DFT results

Within r2SCAN with HSE06 band edges, an O self-interstitial in cubic Li<sub>2</sub>O (space group Fm-3m, #225) is found to have an emission peak energy for radiative hole capture in charge state -1 of 0.90 eV and a full width at half maximum of the emission band at room temperature for hole capture at charge -1 of 0.87 eV.
Within r2SCAN with HSE06 band edges, an O self-interstitial in orthorhombic KNb<sub>3</sub>O<sub>8</sub> (space group Cmcm, #63) is found to have an emission peak energy for radiative electron capture in charge state +1 of 1.06 eV.